compound & space group & case & functional & result \\
\hline
zirconium ruthenium nitride Zr$_4$RuN$_2$ & #63 & Ti$_{Zr}$ defect (next to 2 N and 2 Ru), site fraction 1/16 & r2SCAN & lattice constant a 3.283 Å; b-axis lattice constant 11.14 Å; c 11.75 Å; avg. dopant–NN distance (4 neighbors) 2.400 Å; change in cell volume per atom -1.210 % \\
Zr4CN3 & P-3m1 & - & PBEsol & lowest q = 0 optical phonon frequency ν$_{opt}$ (minus sign if imaginary) 114.9 cm-1 \\